Relaxed structures from a DFT study of these cases:
- an S vacancy with added NH near the interface of amorphous Al2O3 on monolayer MoS2
- an S vacancy near the interface of amorphous Al2O3 on monolayer MoS2

They can include metastable forms and reference structures, such as a clean host or a free molecule. Learned potentials proposed many of the starting structures, and made any amorphous part.

A periodic cell (Al60H9Mo16NO94S31), relaxed in r2SCAN+rVV10:
211
Lattice="12.6898 0 0 0 10.9897 0 0 0 19.6064" pbc="T T T"
S 3.68 7.208 1.354
S 3.671 1.728 1.541
S 2.069 4.48 1.544
S 5.256 4.478 1.538
S 0.495 7.22 1.522
S 6.832 7.213 1.549
S 2.101 9.96 1.549
S 5.253 9.961 1.539
S 0.469 1.735 1.626
S 6.833 1.729 1.559
S 10.003 1.725 1.57
S 8.42 4.473 1.559
S 11.596 4.475 1.551
S 9.993 7.227 1.558
S 8.417 9.968 1.56
S 11.56 9.967 1.573
Mo 2.166 6.362 3.04
Mo 3.681 8.932 3.045
Mo 2.098 0.813 3.106
Mo 5.24 0.807 3.104
Mo 8.41 0.807 3.12
Mo 11.586 0.8 3.135
Mo 0.491 3.588 3.132
Mo 3.667 3.566 3.095
Mo 6.832 3.565 3.115
Mo 10.011 3.57 3.118
Mo 5.165 6.346 3.058
Mo 8.412 6.297 3.114
Mo 11.601 6.311 3.092
Mo 0.485 9.042 3.088
Mo 6.831 9.045 3.107
Mo 9.997 9.052 3.13
N 3.663 7.218 4.106
S 3.67 1.73 4.65
S 2.115 4.551 4.647
S 0.553 7.213 4.64
S 2.116 9.898 4.604
S 5.211 9.918 4.648
S 0.506 1.73 4.679
S 6.816 1.726 4.678
S 10.005 1.735 4.666
S 5.22 4.523 4.653
S 8.415 4.474 4.679
S 11.599 4.515 4.654
S 6.773 7.21 4.66
S 10.01 7.215 4.668
S 8.403 9.962 4.683
S 11.607 9.951 4.677
H 2.025 10.731 6.528
H 8.318 6.982 6.758
H 8.809 1.502 6.936
H 3.146 7.588 6.979
H 3.189 2.33 7.296
O 11.367 3.415 7.268
O 2.23 2.662 7.36
O 2.212 10.946 7.46
O 11.525 6.409 7.718
O 8.518 6.898 7.704
O 10.658 9.048 7.704
O 12.301 0.615 7.811
O 9.312 1.472 7.754
O 4.715 2.059 7.774
O 0.829 8.78 7.895
Al 11.057 1.914 7.998
O 6.681 4.57 8.023
O 3.923 4.83 8.008
O 1.057 5.378 8.043
O 3.111 7.669 7.95
Al 1.254 1.376 8.226
Al 12.004 4.702 8.185
Al 10.185 7.489 8.218
Al 12.067 9.849 8.235
Al 0.428 7.07 8.255
Al 5.299 3.604 8.381
Al 2.271 4.143 8.372
Al 2.567 9.457 8.432
O 4.573 9.937 8.406
Al 7.196 6.064 8.637
O 5.74 7.173 8.577
Al 5.199 0.648 8.679
Al 4.151 6.398 8.727
O 6.849 1.109 9.139
O 0.473 2.799 9.212
Al 5.582 8.775 9.341
Al 8.599 1.421 9.424
O 2.231 1.095 9.689
O 10.66 1.919 9.754
O 11.544 4.7 9.901
O 10.087 7.172 9.925
O 0.155 7.265 9.988
O 12.08 9.94 10.029
O 2.7 3.831 10.05
O 5.285 3.442 10.185
O 2.195 9.592 10.183
O 9.324 10.968 10.181
O 7.61 6.183 10.349
O 6.91 9.368 10.259
O 3.703 6.219 10.43
O 4.831 0.603 10.47
Al 1.687 2.528 10.604
O 8.02 2.571 10.667
Al 11.786 3.039 10.681
Al 11.072 0.242 10.786
Al 11.49 6.278 10.768
O 4.663 8.591 10.829
Al 3.12 0.18 10.924
Al 6.21 1.948 10.867
Al 0.556 8.788 10.9
Al 4.023 4.492 11.089
Al 8.224 10.08 11.17
O 12.468 1.215 11.364
Al 8.942 7.13 11.365
Al 3.427 7.605 11.59
Al 5.615 9.95 11.748
O 0.567 3.323 11.804
Al 6.84 5.614 11.82
O 9.186 8.811 11.898
O 7.022 0.188 12.012
O 2.564 1.685 12.083
Al 8.831 3.122 12.099
O 10.576 3.423 12.067
O 10.207 6.133 12.107
O 1.752 7.911 12.079
O 5.294 5.015 12.301
O 12.554 5.707 12.264
O 12.065 8.43 12.338
O 3.876 10.348 12.371
O 10.577 10.821 12.516
O 5.825 2.302 12.63
O 2.898 4.377 12.581
O 7.685 4.308 12.7
O 7.744 6.796 12.777
Al 0.69 1.624 12.852
Al 1.027 4.463 13.096
Al 10.945 4.87 13.105
Al 0.475 7.163 13.138
Al 10.588 9.126 13.112
O 8.775 1.797 13.227
O 4.02 7.161 13.235
O 6.193 9.022 13.174
Al 7.043 1.25 13.638
Al 3.204 2.716 13.611
O 1.351 0.05 13.66
Al 10.292 1.071 13.71
Al 6.039 3.822 13.744
Al 3.095 10.803 13.824
Al 3.461 5.597 13.954
O 11.98 1.567 14.084
O 1.47 2.869 14.118
Al 8.114 5.704 14.125
O 1.613 5.889 14.107
Al 4.913 8.372 14.164
O 12.194 4.356 14.327
O 9.627 4.746 14.322
O 4.284 3.909 14.52
O 9.452 8.617 14.511
O 3.724 1.262 14.598
O 12.142 7.15 14.676
O 6.831 2.607 14.839
O 6.55 5.254 14.802
Al 7.492 9.138 14.776
O 6.944 10.894 14.813
O 3.643 9.482 14.882
O 11.673 9.75 14.852
Al 0.238 10.952 15.026
O 9.772 0.447 15.228
Al 12.571 2.826 15.395
O 6.031 8.251 15.501
Al 0.024 5.641 15.693
O 3.757 6.019 15.69
O 8.449 6.535 15.748
Al 10.077 7.153 15.819
Al 12.547 8.37 15.983
Al 10.031 9.819 16.045
Al 9.871 4.35 16.065
O 1.158 9.605 16.058
O 0.507 1.27 16.226
O 10.79 2.83 16.252
Al 4.086 1.406 16.351
Al 4.266 4.424 16.413
O 10.98 5.688 16.404
O 8.251 9.622 16.447
O 0.645 4.113 16.511
Al 2.873 9.527 16.468
Al 6.97 2.747 16.608
Al 7.036 5.487 16.596
Al 7.063 0.015 16.665
Al 9.836 1.406 16.704
O 3.296 2.922 16.747
O 0.981 6.971 16.651
O 8.291 4.118 16.797
O 10.916 8.369 16.775
O 5.722 1.296 16.88
O 5.838 4.085 17.034
Al 2.697 6.646 16.988
O 3.007 0.18 17.156
O 8.143 1.44 17.155
Al 5.568 8.083 17.195
O 3.637 8.167 17.305
O 10.578 0.002 17.482
Al 1.967 3.741 17.579
Al 1.37 0.771 17.658
O 6.285 6.639 17.677
O 5.955 9.781 17.706
O 2.941 5.15 17.869
H 11.339 10.825 18.071
H 5.474 10.201 18.43
O 1.521 2.331 18.563
O 0.367 10.707 18.565
H 0.647 10.192 19.325
H 1.025 2.32 19.41

A periodic cell (Al60H9Mo16NO94S31, charge +1, net moment 1 μB), relaxed in r2SCAN+rVV10:
211
Lattice="12.6898 0 0 0 10.9897 0 0 0 19.6064" pbc="T T T"
S 3.62 7.176 1.327
S 3.612 1.685 1.523
S 6.779 1.696 1.537
S 9.948 1.7 1.547
S 2.013 4.432 1.542
S 5.193 4.433 1.518
S 8.362 4.443 1.537
S 11.545 4.441 1.535
S 0.434 7.188 1.498
S 6.782 7.186 1.524
S 9.94 7.2 1.535
S 2.039 9.926 1.524
S 5.204 9.931 1.517
S 8.368 9.943 1.532
S 11.502 9.944 1.543
S 0.412 1.706 1.609
Mo 2.099 6.318 3.021
Mo 5.121 6.305 3.032
Mo 3.625 8.914 3.024
Mo 2.035 0.77 3.084
Mo 5.191 0.768 3.083
Mo 8.357 0.778 3.096
Mo 11.527 0.772 3.113
Mo 3.61 3.52 3.084
Mo 6.771 3.531 3.092
Mo 9.953 3.541 3.098
Mo 0.44 3.551 3.125
Mo 8.357 6.273 3.088
Mo 11.545 6.283 3.069
Mo 0.422 9.015 3.059
Mo 6.783 9.018 3.081
Mo 9.943 9.027 3.104
N 3.61 7.178 4.019
S 3.615 1.68 4.633
S 9.943 1.706 4.65
S 2.06 4.505 4.634
S 5.166 4.479 4.63
S 11.538 4.485 4.638
S 0.485 7.19 4.609
S 6.727 7.185 4.628
S 9.955 7.191 4.641
S 2.045 9.864 4.576
S 5.168 9.889 4.622
S 0.447 1.691 4.661
S 6.764 1.693 4.652
S 8.356 4.447 4.655
S 8.354 9.936 4.66
S 11.548 9.925 4.652
H 2.016 10.676 6.515
H 8.332 6.959 6.753
H 9.007 1.848 7.037
H 3.088 7.544 7.033
H 3.224 2.362 7.278
O 2.255 2.669 7.33
O 11.362 3.455 7.295
O 2.277 10.927 7.417
O 10.644 9.104 7.645
O 11.539 6.504 7.676
O 8.518 6.9 7.702
O 12.371 0.629 7.809
O 4.721 2.039 7.757
O 9.432 1.573 7.855
O 0.846 8.81 7.86
O 6.643 4.569 8.023
O 1.045 5.393 8.033
O 3.076 7.639 8
Al 11.209 1.972 8.129
O 3.866 4.794 8.072
Al 11.976 4.809 8.115
Al 1.344 1.352 8.194
Al 10.18 7.556 8.203
Al 12.071 9.865 8.205
Al 0.469 7.107 8.254
Al 5.262 3.591 8.392
Al 2.596 9.462 8.445
O 4.568 9.907 8.431
Al 2.183 4.087 8.456
Al 7.185 6.058 8.633
O 5.715 7.152 8.599
Al 5.174 0.631 8.688
Al 4.125 6.365 8.769
O 6.835 1.081 9.118
O 0.527 2.808 9.166
Al 8.549 1.387 9.41
Al 5.59 8.753 9.375
O 2.343 1.086 9.643
O 11.549 4.821 9.844
O 10.889 1.92 9.899
O 10.095 7.246 9.912
O 0.2 7.302 9.981
O 12.073 9.906 9.984
O 2.639 3.777 10.132
O 9.383 0.031 10.177
O 5.255 3.395 10.187
O 2.216 9.597 10.191
O 7.635 6.187 10.334
O 6.94 9.359 10.26
O 4.864 0.559 10.495
O 3.682 6.2 10.469
Al 1.623 2.398 10.63
O 8.028 2.57 10.64
Al 11.769 3.268 10.676
Al 11.235 0.278 10.805
Al 11.505 6.39 10.771
Al 6.207 1.934 10.87
O 4.691 8.565 10.876
Al 0.591 8.83 10.897
Al 3.141 0.164 10.95
Al 3.993 4.461 11.104
Al 8.269 10.11 11.14
O 0.165 0.937 11.365
Al 8.942 7.172 11.356
Al 3.444 7.583 11.636
O 0.5 3.256 11.813
Al 6.851 5.623 11.8
Al 5.648 9.952 11.765
O 9.203 8.848 11.903
O 7.061 0.189 12.009
O 10.559 3.52 12.031
O 2.625 1.68 12.113
Al 8.836 3.129 12.075
O 10.229 6.21 12.104
O 1.769 7.925 12.104
O 12.568 5.706 12.235
O 5.314 4.996 12.265
O 12.069 8.422 12.304
O 3.906 10.34 12.409
O 10.661 10.853 12.497
O 5.864 2.294 12.63
O 2.88 4.396 12.617
O 7.702 4.32 12.691
O 7.743 6.811 12.762
Al 0.76 1.552 12.899
Al 1.009 4.439 13.082
Al 10.943 4.933 13.104
Al 0.473 7.167 13.126
Al 10.613 9.148 13.097
O 8.818 1.81 13.214
O 6.211 9.027 13.199
O 4.019 7.141 13.307
Al 7.081 1.255 13.639
Al 3.222 2.711 13.606
Al 10.325 1.071 13.71
Al 6.087 3.828 13.701
O 1.423 0.042 13.773
Al 3.159 10.821 13.874
Al 3.393 5.604 14.009
O 12.011 1.563 14.074
O 1.49 2.865 14.115
Al 8.112 5.74 14.127
O 1.567 5.89 14.123
Al 4.925 8.388 14.185
O 12.191 4.354 14.301
O 9.635 4.801 14.319
O 4.337 3.901 14.476
O 9.471 8.649 14.504
O 3.757 1.295 14.647
O 12.106 7.153 14.653
O 6.873 2.626 14.832
O 6.553 5.265 14.813
Al 7.503 9.145 14.782
O 11.721 9.743 14.843
O 6.959 10.908 14.818
O 3.66 9.489 14.93
Al 0.26 10.957 15.08
O 9.796 0.436 15.218
Al 12.596 2.839 15.383
O 6.04 8.245 15.518
Al 0.059 5.65 15.666
O 8.464 6.575 15.74
O 3.653 5.888 15.803
Al 10.121 7.149 15.783
Al 9.912 4.359 16.049
Al 12.554 8.377 15.971
Al 10.032 9.812 16.047
O 0.509 1.297 16.246
O 10.811 2.831 16.224
O 1.141 9.643 16.196
Al 4.421 4.347 16.255
Al 4.093 1.442 16.406
O 11.013 5.69 16.4
O 0.684 4.124 16.472
Al 2.881 9.532 16.51
O 8.256 9.633 16.456
Al 7.028 2.762 16.601
Al 7.094 5.518 16.612
O 0.979 7.01 16.61
Al 7.074 0.029 16.665
Al 9.862 1.41 16.686
O 3.357 3.015 16.802
O 8.341 4.14 16.794
O 10.925 8.373 16.769
O 5.744 1.325 16.893
O 8.173 1.448 17.148
O 5.909 4.097 17.056
Al 2.651 6.625 17.11
O 3.016 0.205 17.194
Al 5.578 8.087 17.211
O 3.643 8.152 17.327
O 10.597 0.011 17.478
Al 1.977 3.822 17.612
Al 1.364 0.787 17.675
O 6.324 6.656 17.698
O 5.954 9.798 17.706
H 11.359 10.875 18.074
O 2.647 5.287 18.19
H 5.436 10.239 18.389
O 1.528 2.363 18.551
O 0.362 10.84 18.718
H 0.53 9.929 18.96
H 1.023 2.366 19.386

A periodic cell (Al60H9Mo16NO94S31, charge +1, net moment 1 μB), relaxed in r2SCAN+rVV10:
211
Lattice="12.6898 0 0 0 10.9897 0 0 0 19.6064" pbc="T T T"
S 3.51 7.222 1.3
S 3.507 1.727 1.501
S 6.671 1.736 1.508
S 9.839 1.74 1.519
S 1.901 4.473 1.516
S 5.083 4.475 1.487
S 8.252 4.484 1.506
S 11.436 4.483 1.508
S 0.324 7.23 1.47
S 6.675 7.23 1.494
S 9.832 7.242 1.507
S 1.934 9.964 1.511
S 5.094 9.97 1.493
S 8.258 9.982 1.505
S 11.395 9.985 1.514
S 0.301 1.75 1.579
Mo 5.015 6.346 3.002
Mo 11.437 6.324 3.043
Mo 1.987 6.359 2.995
Mo 3.518 8.954 3.005
Mo 0.308 9.054 3.036
Mo 1.923 0.816 3.058
Mo 5.086 0.808 3.056
Mo 8.248 0.819 3.069
Mo 11.419 0.812 3.086
Mo 0.329 3.592 3.099
Mo 3.501 3.565 3.058
Mo 6.661 3.572 3.062
Mo 9.843 3.583 3.068
Mo 8.248 6.315 3.059
Mo 6.675 9.058 3.058
Mo 9.835 9.069 3.077
N 3.503 7.215 3.981
S 0.337 1.734 4.636
S 3.509 1.722 4.603
S 6.658 1.736 4.623
S 9.833 1.748 4.622
S 1.95 4.547 4.609
S 5.059 4.524 4.602
S 8.246 4.489 4.625
S 11.425 4.525 4.615
S 0.376 7.227 4.582
S 6.619 7.223 4.601
S 9.847 7.231 4.614
S 1.927 9.911 4.551
S 5.061 9.93 4.6
S 8.246 9.977 4.633
S 11.435 9.966 4.628
H 2.036 10.538 6.414
H 8.411 6.892 6.754
H 3.244 0.364 7.045
H 9.001 1.821 7.016
H 3.215 2.359 7.323
O 11.435 3.501 7.314
O 2.402 10.905 7.28
O 2.24 2.638 7.354
O 10.621 9.141 7.646
O 11.703 6.596 7.675
O 8.568 6.851 7.709
O 12.389 0.649 7.811
O 9.445 1.605 7.842
O 4.699 1.949 7.779
O 0.87 8.958 7.864
O 6.663 4.515 8.017
Al 11.206 2.013 8.116
O 3.892 4.744 8.095
Al 12.035 4.896 8.104
O 1.107 5.345 8.055
Al 10.27 7.551 8.184
Al 12.054 9.87 8.228
Al 1.269 1.417 8.272
Al 0.812 7.149 8.281
O 2.781 7.527 8.319
Al 5.276 3.547 8.403
O 4.537 9.872 8.443
Al 2.228 4.071 8.485
Al 2.613 9.298 8.54
Al 7.17 6.033 8.606
O 5.661 7.11 8.575
Al 5.237 0.579 8.745
Al 4.018 6.367 8.764
O 6.878 1.068 9.126
O 0.526 2.796 9.233
Al 8.596 1.402 9.419
Al 5.569 8.689 9.382
O 2.356 1.065 9.614
O 11.595 4.838 9.835
O 10.883 1.929 9.886
O 10.144 7.236 9.893
O 0.276 7.326 9.98
O 12.068 9.907 10.003
O 9.398 0.027 10.178
O 5.285 3.335 10.193
O 2.677 3.73 10.152
O 6.923 9.349 10.229
O 7.639 6.177 10.31
O 2.204 9.644 10.252
O 4.885 0.524 10.513
O 3.753 6.127 10.518
Al 1.65 2.376 10.665
O 8.055 2.564 10.652
Al 11.807 3.276 10.657
Al 11.569 6.407 10.748
Al 11.238 0.28 10.811
Al 6.252 1.904 10.899
O 4.682 8.543 10.89
Al 0.612 8.84 10.921
Al 3.149 0.144 10.962
Al 4.041 4.418 11.12
Al 8.266 10.089 11.104
Al 8.976 7.145 11.322
O 0.174 0.939 11.368
Al 3.47 7.514 11.649
O 0.525 3.247 11.829
Al 6.882 5.598 11.79
Al 5.651 9.936 11.767
O 9.208 8.831 11.865
O 7.078 0.177 11.991
O 10.595 3.522 12.018
O 2.643 1.652 12.112
Al 8.879 3.12 12.08
O 10.278 6.218 12.091
O 1.808 7.911 12.128
O 12.612 5.701 12.238
O 5.363 4.943 12.283
O 12.097 8.415 12.314
O 3.934 10.336 12.425
O 10.681 10.832 12.502
O 5.893 2.269 12.648
O 2.917 4.361 12.638
O 7.744 4.306 12.694
O 7.779 6.79 12.741
Al 0.771 1.538 12.911
Al 1.041 4.425 13.092
Al 10.984 4.934 13.09
Al 0.508 7.158 13.135
Al 10.607 9.118 13.059
O 8.851 1.793 13.209
O 6.236 9.011 13.193
O 4.059 7.103 13.324
Al 7.116 1.239 13.644
Al 3.248 2.69 13.621
Al 10.35 1.046 13.718
Al 6.122 3.812 13.708
O 1.44 0.022 13.776
Al 3.177 10.796 13.887
Al 3.426 5.574 14.031
O 12.031 1.548 14.082
O 1.514 2.841 14.125
Al 8.146 5.728 14.115
O 1.602 5.867 14.139
Al 4.954 8.368 14.184
O 12.222 4.343 14.301
O 9.677 4.8 14.31
O 4.37 3.874 14.498
O 9.499 8.639 14.485
O 3.773 1.273 14.661
O 12.143 7.144 14.661
O 6.917 2.611 14.838
O 6.591 5.25 14.814
Al 7.537 9.127 14.78
O 6.991 10.889 14.815
O 3.687 9.464 14.939
O 11.745 9.739 14.884
Al 0.289 10.943 15.095
O 9.813 0.425 15.225
Al 12.625 2.827 15.387
O 6.072 8.229 15.516
Al 0.095 5.638 15.667
O 8.498 6.566 15.73
O 3.685 5.862 15.824
Al 10.158 7.129 15.78
Al 9.949 4.345 16.039
Al 12.582 8.366 15.984
Al 10.07 9.798 16.044
O 10.842 2.816 16.227
O 1.175 9.631 16.215
O 0.542 1.287 16.25
Al 4.455 4.324 16.273
Al 4.121 1.422 16.416
O 11.049 5.673 16.401
O 0.716 4.109 16.476
Al 2.915 9.511 16.523
O 8.29 9.614 16.451
Al 7.064 2.746 16.605
Al 7.133 5.503 16.607
O 1.011 6.998 16.621
Al 7.109 0.011 16.664
Al 9.89 1.397 16.691
O 3.39 2.994 16.824
O 8.379 4.126 16.788
O 10.947 8.351 16.776
O 5.776 1.306 16.891
O 5.948 4.081 17.064
Al 2.682 6.607 17.124
O 3.048 0.186 17.211
O 8.202 1.432 17.159
Al 5.615 8.069 17.21
O 3.68 8.132 17.337
O 10.62 10.988 17.485
Al 2.003 3.805 17.62
Al 1.392 0.768 17.678
O 6.366 6.64 17.697
O 5.99 9.781 17.707
H 11.392 10.871 18.071
O 2.672 5.268 18.207
H 5.462 10.225 18.381
O 1.546 2.344 18.558
O 0.368 10.832 18.715
H 0.517 9.91 18.929
H 0.991 2.359 19.36

A periodic cell (Al60H9Mo16NO94S31, charge +2), relaxed in r2SCAN+rVV10:
211
Lattice="12.6898 0 0 0 10.9897 0 0 0 19.6064" pbc="T T T"
S 3.619 7.102 1.295
S 3.61 1.601 1.512
S 6.783 1.619 1.526
S 9.95 1.628 1.531
S 2.017 4.353 1.537
S 5.191 4.351 1.507
S 8.362 4.368 1.523
S 11.546 4.365 1.523
S 0.431 7.113 1.488
S 6.786 7.114 1.509
S 9.942 7.13 1.522
S 2.032 9.85 1.512
S 5.207 9.855 1.506
S 8.373 9.874 1.515
S 11.503 9.875 1.524
S 0.41 1.625 1.6
Mo 2.098 6.241 3.01
Mo 5.124 6.228 3.014
Mo 3.624 8.839 3.01
Mo 0.415 8.943 3.043
Mo 2.029 0.688 3.073
Mo 5.196 0.689 3.069
Mo 8.362 0.706 3.083
Mo 11.524 0.698 3.101
Mo 3.61 3.433 3.075
Mo 0.443 3.471 3.113
Mo 6.768 3.454 3.077
Mo 9.952 3.467 3.083
Mo 8.358 6.204 3.07
Mo 11.543 6.21 3.054
Mo 6.79 8.946 3.065
Mo 9.944 8.957 3.087
N 3.611 7.099 3.955
S 0.444 1.614 4.646
S 3.617 1.593 4.62
S 6.769 1.617 4.634
S 9.943 1.634 4.641
S 2.061 4.42 4.616
S 5.169 4.399 4.61
S 8.357 4.376 4.638
S 11.537 4.407 4.623
S 0.476 7.118 4.586
S 6.734 7.114 4.604
S 9.955 7.122 4.621
S 2.037 9.784 4.559
S 5.177 9.814 4.6
S 8.361 9.866 4.646
S 11.542 9.853 4.64
H 1.985 10.633 6.511
H 8.346 6.947 6.764
H 3.074 7.547 7.052
H 9.144 2.143 7.157
H 3.278 2.378 7.259
O 2.301 2.676 7.282
O 11.356 3.502 7.295
O 2.313 10.919 7.377
O 10.649 9.129 7.626
O 4.746 2.048 7.737
O 11.549 6.542 7.678
O 8.527 6.91 7.714
O 12.406 0.643 7.799
O 0.854 8.833 7.849
O 9.511 1.667 7.91
O 6.65 4.582 8.019
O 1.052 5.413 8.025
O 3.073 7.647 8.016
Al 1.396 1.352 8.148
O 3.866 4.799 8.075
Al 11.979 4.85 8.121
Al 11.331 2.043 8.209
Al 10.186 7.589 8.213
Al 12.076 9.888 8.203
Al 0.487 7.132 8.264
Al 5.267 3.602 8.395
Al 2.171 4.079 8.446
O 4.58 9.916 8.433
Al 2.616 9.477 8.453
Al 7.188 6.069 8.647
O 5.715 7.159 8.606
Al 5.187 0.643 8.691
Al 4.123 6.369 8.78
O 6.847 1.101 9.115
O 0.545 2.804 9.072
Al 8.554 1.421 9.409
Al 5.598 8.761 9.386
O 2.368 1.097 9.614
O 11.548 4.867 9.852
O 10.092 7.287 9.92
O 10.969 1.956 9.975
O 0.211 7.33 9.985
O 12.074 9.92 9.978
O 2.607 3.774 10.129
O 9.401 0.077 10.178
O 5.241 3.399 10.184
O 2.227 9.614 10.192
O 7.636 6.204 10.347
O 6.951 9.376 10.262
O 4.872 0.574 10.494
O 3.67 6.207 10.474
Al 1.579 2.377 10.605
O 8.027 2.597 10.649
Al 11.274 0.299 10.821
Al 11.701 3.365 10.757
Al 11.505 6.45 10.789
Al 6.206 1.947 10.877
O 4.701 8.57 10.887
Al 0.604 8.861 10.902
Al 3.146 0.188 10.952
Al 3.97 4.462 11.1
Al 8.279 10.148 11.132
O 0.251 0.894 11.363
Al 8.93 7.21 11.368
Al 3.447 7.591 11.642
O 0.469 3.254 11.801
Al 6.838 5.65 11.811
Al 5.654 9.966 11.774
O 9.199 8.886 11.913
O 7.062 0.21 12.011
O 2.628 1.699 12.108
Al 8.806 3.155 12.1
O 10.514 3.591 12.076
O 10.229 6.27 12.122
O 1.774 7.947 12.111
O 12.561 5.721 12.236
O 5.302 5.005 12.258
O 12.068 8.432 12.295
O 3.911 10.36 12.411
O 10.683 10.875 12.501
O 5.866 2.313 12.635
O 2.864 4.41 12.615
O 7.686 4.352 12.717
O 7.727 6.841 12.773
Al 0.779 1.55 12.905
Al 0.997 4.447 13.077
Al 10.925 5.001 13.138
Al 0.478 7.184 13.126
Al 10.616 9.164 13.101
O 8.815 1.829 13.228
O 6.207 9.049 13.216
O 4.017 7.15 13.317
Al 7.074 1.275 13.647
Al 3.218 2.728 13.597
Al 10.324 1.086 13.713
Al 6.079 3.851 13.703
O 1.432 0.056 13.798
Al 3.168 10.837 13.878
Al 3.378 5.617 14.015
O 12.013 1.577 14.067
O 1.482 2.88 14.108
O 1.558 5.901 14.124
Al 8.085 5.783 14.15
Al 4.919 8.399 14.194
O 12.178 4.375 14.304
O 9.62 4.867 14.346
O 4.328 3.92 14.471
O 9.469 8.666 14.515
O 3.76 1.318 14.647
O 12.101 7.167 14.649
O 6.862 2.651 14.842
O 6.529 5.291 14.835
Al 7.492 9.164 14.788
O 11.726 9.753 14.837
O 6.954 10.93 14.827
O 3.65 9.499 14.937
Al 0.25 10.979 15.085
O 9.803 0.449 15.224
Al 12.588 2.86 15.378
O 6.032 8.258 15.53
Al 0.053 5.671 15.666
O 3.635 5.893 15.82
O 8.437 6.615 15.77
Al 10.103 7.17 15.798
Al 12.545 8.395 15.964
Al 9.906 4.387 16.064
Al 10.021 9.827 16.052
O 10.801 2.855 16.22
Al 4.434 4.362 16.242
O 1.12 9.676 16.239
O 0.493 1.319 16.252
Al 4.091 1.466 16.404
O 11.009 5.717 16.416
O 0.677 4.141 16.469
Al 2.869 9.548 16.515
O 8.248 9.654 16.466
Al 7.025 2.788 16.61
Al 7.084 5.547 16.637
O 0.973 7.035 16.607
Al 7.07 0.053 16.671
Al 9.856 1.433 16.683
O 3.36 3.043 16.808
O 8.335 4.169 16.812
O 10.921 8.396 16.775
O 5.739 1.347 16.907
O 5.904 4.12 17.078
Al 2.639 6.641 17.123
O 3.018 0.226 17.194
O 8.17 1.473 17.153
Al 5.568 8.111 17.22
O 3.632 8.172 17.341
O 10.588 0.039 17.491
Al 1.973 3.845 17.604
Al 1.361 0.796 17.667
O 6.311 6.684 17.731
O 5.947 9.826 17.716
H 11.338 10.92 18.099
O 2.598 5.315 18.226
H 5.36 10.302 18.313
O 1.526 2.377 18.55
H 0.454 9.893 18.762
O 0.41 10.852 18.774
H 0.969 2.401 19.346
